Simulation summary

With DFT-HSE06, we obtain for the (110) surface of TiSnS4 in Imma (5.0 Å film) a VBM depth below vacuum of 6.63 eV.

With AM05, we obtain for B19 AuTi(100) surface in Pmma (4.6 Å film) an average DOS within approximately ±0.2 eV of the Fermi level of 1.368 states/eV per atom, a spin polarization ratio near the Fermi energy of 9.44 % and a max. atomic spin moment ms of 1.202 Bohr magnetons.

Calculations on Bi substituting for Zn (site 2 of 6) in CdZn6S7 in R3m (1 in 18) with DFT-PBEsol yield a net spin magnetic moment per cell of 1 Bohr magnetons and a max. atomic spin moment ms of 0.268 Bohr magnetons.

With DFT (LDA), we obtain for a H atom occupying a F lattice site (H_F) in scandium fluoride in Pm-3m (1 in 24) (remark: doubtful: it includes the strain energy of another functional's geometry) a substitution energy E_sub of 5.29 eV.

With DFT-HSE06, we obtain for the (101) surface of Ta5Cu4Ge4 in I4/m (10.3 Å film) (remark: doubtful: it includes the strain energy of another functional's geometry) a surface formation energy of 2.36 J/m².

Calculations on a Ca atom occupying a Ba lattice site (Ca_Ba) in Pt2IrBa6 in R-3 (1 in 24) with PET-OMat-S (machine-learned potential) yield a substitution energy E_sub of 0.01 eV.

Calculations on the (100) surface of V2AgO6 in P-1 (13.8 Å film) with HISS (remark: doubtful) yield an electron affinity of 6.02 eV.

With AM05, we obtain for K2ICl in P4/mmm a cell volume per atom of 39.7 Å3/atom.

Calculations on PdTa(110) surface in P4/mmm (11.8 Å film) with DFT-PBEsol yield a surface formation energy of 2.62 J/m².

With DFT-r2SCAN, we obtain for a neutral Si interstitial (Si_i) in GeSi15 in Pmm2 (32-atom cell, Si-rich) (remark: doubtful) a defect formation energy of 4.24 eV.

With r²SCAN+rVV10, we obtain for an As atom occupying a Ni lattice site (As_Ni) in ilmenite nickel titanate (1 in 8) (remark: not the ground state) a net spin magnetic moment per cell of 13 Bohr magnetons and a max. atomic spin moment ms of 1.625 Bohr magnetons.

Calculations on a Bi atom occupying a Sn lattice site (Bi_Sn) in SnIn2AgAu2 in P-4m2 (1 in 4) with vdW-DF2 (remark: doubtful: it includes the strain energy of another functional's geometry) yield a substitution energy E_sub of 0.17 eV.